Computed values

Calculations on the (10-17) surface of Hf2Ta2C3 [R-3m] with r2SCAN yield a r2SCAN molecular adsorption energy of H₂O of -0.81 eV.
Calculations on Zn₂NiSeO₆ [R3] with r²SCAN+U yield a compression modulus of 152 GPa.
With r2SCAN, we obtain for Mn5SiB2 [I4/mcm] a minimum site-exchange energy of two unlike atoms of 1.58 eV.
Calculations on rhombohedral Sb₂Se₃ with r²SCAN+rVV10 yield a formation energy per atom of -0.27 eV atom⁻¹. In the lab, Sb2Se3 (orthorhombic, Pnma) shows a formation enthalpy of -127.6 kJ/mol, or -0.2645 eV/atom (298 K).
Calculations on the (10-11) surface of Sr2PbV2O8 [R3m] with r²SCAN+U yield an E_surf of 0.99 J/m^2.
Calculations on PbSnS₃ [Pnma] with r²SCAN+rVV10 yield a calculated energy gap of 1.20 eV. In the lab, it shows a band gap of 1.05 eV (orthorhombic).
Calculations on G-phase Mg₆Ni₁₆Si₇ with r²SCAN, from the Fermi surface yield a mean plasma energy ħω_p of 2.37 eV.
Calculations on La₂SnSb [R3̄m] with r²SCAN+rVV10 yield a rigidity modulus of 15 GPa and a Young modulus of 42 GPa.
Calculations on Sn₃S₄ [C2/m] with r²SCAN+rVV10 yield a density ρ of 4.75 g/cm3, an energy above the lowest-energy combination of other phases of 90 meV per atom and a cohesive energy Ec of 3.68 eV atom⁻¹.
Calculations on GaSb(BO₃)₂(111) [C2] with r2SCAN yield an E_surf of 0.84 J/m^2.
Calculations on BaCdCl4 [P4/nbm] with r²SCAN+rVV10 yield a formation energy per atom of -2.20 eV atom⁻¹.
With r²SCAN+rVV10, we obtain for Sm₄O₄Se₃ [Amm2] a density ρ of 7.15 g/cm3 and an energy above the lowest-energy combination of other phases of -17 meV per atom. Experiment gives Sm4O4Se3 (phase not stated) a density of 7.22 g/cm³ (X-ray density).